At the LDA level, IrPtSn4 (P4/mmm) shows a C44 of 40.78 GPa, a ν_VRH of 0.364, a longitudinal sound velocity v_l (polycrystalline) of 4.065 km s⁻¹, a polycrystalline shear wave velocity of 1.878 km s⁻¹ and a Debye characteristic temperature from elastic data of 226.3 K.
At the PBEsol+SOC level, AuBiPb (F-43m, #216) shows a C44 of 5.44 GPa, a ν_VRH of 0.423, a longitudinal sound velocity v_l (polycrystalline) of 2.550 km s⁻¹, a polycrystalline shear wave velocity of 0.932 km s⁻¹ and a Debye characteristic temperature from elastic data of 104.0 K.